DFT results

We ran vdW-DF on NaAuSe₂ [C2/m, monoclinic] (remark: doubtful: it relaxed to a cell whose proportions differ from the given one's by over 8%) and found that its density of states within about 0.2 eV of the Fermi level is 0.175 states/eV per atom and its mean Fermi velocity is 4.919 10⁵ m/s.
We ran r2SCAN-L on YRh2NiB [P4/mmm] and found that its density of states within about 0.2 eV of the Fermi level is 0.069 states/eV per atom.
We ran r2SCAN+SOC on NiSn [P6₃/mmc, hexagonal] (ε_[0001] = -0.75%, uniaxial) and found that its density of states within about 0.2 eV of the Fermi level is 0.492 states/eV per atom and its mean Fermi velocity is 7.442 10⁵ m/s.
When TiHfCN [Pmm2, orthorhombic] is calculated with PBEsol, the density of states within about 0.2 eV of the Fermi level is 0.658 states/eV per atom, the mean Fermi velocity is 2.701 10⁵ m/s, the Drude plasma energy (mean over directions) is 3.668 eV and the resistivity times mean free path, ρλ (mean over directions) is 11.64 10⁻¹⁶ Ω m².
When ordered Sn₀.₂₅Si₀.₂₅Ge₀.₅ [R3m, rhombohedral] (under 1 GPa pressure) is calculated with PBEsol, the density of states within about 0.2 eV of the Fermi level is 0.058 states/eV per atom.
When Pt₃Ge₂ [P-3m1, trigonal] is calculated with r²SCAN (remark: doubtful: the cells may differ in a second way, such as a distortion that only some of them made, so their differences needn't come from the stated change), the density of states within about 0.2 eV of the Fermi level is 0.382 states/eV per atom, the Drude plasma energy (mean over directions) is 7.386 eV, the Drude plasma energy (in the basal plane) is 7.955 eV, the Drude plasma energy (along c) is 6.088 eV, the resistivity times mean free path, ρλ (mean over directions) is 9.035 10⁻¹⁶ Ω m² and the resistivity times mean free path, ρλ (in the basal plane) is 7.837 10⁻¹⁶ Ω m².
We ran LAK on Sr4As [Pm-3m] (on the lattice of Ba4As) (remark: doubtful: the average over energy may be far from the value at the Fermi level itself, and can even change the other way) and found that its density of states within about 0.2 eV of the Fermi level is 1.272 states/eV per atom.
When Ta₃CrMo₂ [P4/mmm, tetragonal] (in the unit cell of Ta₃WMo₂) is calculated with PBEsol, the density of states within about 0.2 eV of the Fermi level is 0.860 states/eV per atom.
We ran r2SCAN+SOC on ZrAu [P4/nmm, tetragonal] and found that its density of states within about 0.2 eV of the Fermi level is 0.511 states/eV per atom.
When MoAl₅ [Amm2, orthorhombic] is calculated with LDA, the density of states within about 0.2 eV of the Fermi level is 0.454 states/eV per atom.
When La₂SbO₂ [I4/mmm, tetragonal] is calculated with PBEsol, the density of states within about 0.2 eV of the Fermi level is 0.171 states/eV per atom.
We ran PBEsol on La₂Co₂O₃S₂ [I4/mmm, tetragonal] (remark: not the ground state) and found that its density of states within about 0.2 eV of the Fermi level is 0.623 states/eV per atom, its spin polarisation near the Fermi level is -32.55 %, its shear modulus (Hill average) is 40.60 GPa, its Young's modulus (Hill average) is 105.3 GPa, its elastic constant C11 is 188.7 GPa and its elastic constant C12 is 79.29 GPa.